{"formula": "Ba2Cr3As2O2", "sg": "I4/mmm", "xc": "DFT-r2SCAN", "magnetic moment [μB per atom]": 0.00}
{"formula": "lanthanum ytterbium oxide", "sg": "Pnma", "xc": "DFT-r2SCAN", "magnetic moment [μB per atom]": 0.20}
{"formula": "YMnS3", "sg": "Pnma", "xc": "DFT-r2SCAN", "magnetic moment [μB per atom]": 0.80}
{"formula": "Na2MnCl4", "sg": "Pbam", "xc": "r²SCAN+U", "magnetic moment [μB per atom]": 0.00}
{"formula": "CuMnO3F", "sg": "Imma", "xc": "r²SCAN+U", "magnetic moment [μB per atom]": 0.00}
{"formula": "Li8NbO6", "sg": "P-1", "xc": "DFT-r2SCAN", "magnetic moment [μB per atom]": 0.00}
{"formula": "Gd3Bi2O8", "sg": "Cm", "xc": "DFT-r2SCAN", "magnetic moment [μB per atom]": 0.00}
{"formula": "Au2TiIn", "sg": "Fm-3m", "xc": "DFT-r2SCAN", "magnetic moment [μB per atom]": 0.00}